Formula; Method; Remark; Shortest adsorbate-to-substrate Al–Rh bond distance [Å]; Shortest Al_ads–Al_surf distance [Å]; Shortest adsorbate-to-substrate I–Rh bond distance [Å]; Shortest adsorbate-to-substrate I–Al bond distance [Å]; d(Al–H) in the adsorbate [Å]
AlHI2 on Al/Rh-terminated RhAl(110); rev-vdW-DF2; "a bond is so stretched that an adsorbate may be little more than its pieces; some starts fell apart, so it may be short-lived"; 2.45; 2.88; 2.76; 3.01; 1.58